DFT results

[a search for surface states (r²SCAN)] TiMgN2 (R-3m): calculated reach of empty surface states into the gap = 0.00 eV, calculated reach of filled surface states into the gap = 0.00 eV, calculated part of the gap that surface states fill = 0.00 eV